Calculated properties

[MS2] orthorhombic Sc₂AlN₃ [Immm, orthorhombic], biaxially strained by +0.5% in the (001) plane: hole effective mass (harmonic mean over directions) = 0.415 m₀, strain energy = 0.758 meV atom⁻¹, average in-plane normal stress (+ tensile, − compressive) = 2.551 GPa
[LAK] tetragonal In₅P₄As [I4̄m2, tetragonal]: calculated minimum direct energy gap = 1.072 eV
[EAM (force field)] cubic CuAl [Pm3̄m, cubic] (remark: doubtful: the cell is unstable against strain in DFT): single-crystal elastic constant C11 = 53.44 GPa, single-crystal elastic constant C12 = 78.81 GPa, single-crystal elastic constant C44 = 46.54 GPa
[r²SCAN+D3(BJ)] orthorhombic vanadium oxymonochloride [Pmmn, orthorhombic], biaxially strained by -1.6% in the (001) plane: first-shell Cl bond distance (max.) = 2.360 Å, strain perpendicular to the (001) plane = 1.681 %